{"formula": "4H-SiC", "sg": "P63mc", "case": "Cl on C's site next to a vacancy of Si, 4H polytype, charge +2, spin 3/2, on the hexagonal site of Si and the quasi-cubic site of C, about Cs symmetry, nucleus: C with 4 Si at 1.88 to 1.89 Å, 2.9 Å from the atom with the most spin, mean of 3 alike", "xc": "hybrid DFT (HSE06)", "remark": "a state with opposed spins is lower; the ground state is unsure", "principal ¹³C hyperfine value (smallest in size) [MHz]": 4.30, "principal ¹³C hyperfine value (middle in size) [MHz]": 4.39, "principal ¹³C hyperfine value (largest in size) [MHz]": 9.04, "core-polarization part of the isotropic ¹³C hyperfine coupling [MHz]": -1.51}
{"formula": "Si", "case": "C(i)–C(i) center, charge -1, spin 1/2, about Cs symmetry, nucleus: C with 3 Si at 1.79 to 1.86 Å, part of the defect and with the most spin", "xc": "hybrid DFT (HSE06)", "principal ¹³C hyperfine value (smallest in size) [MHz]": 1.90, "principal ¹³C hyperfine value (middle in size) [MHz]": 3.16, "principal ¹³C hyperfine value (largest in size) [MHz]": 155, "core-polarization part of the isotropic ¹³C hyperfine coupling [MHz]": -59.8}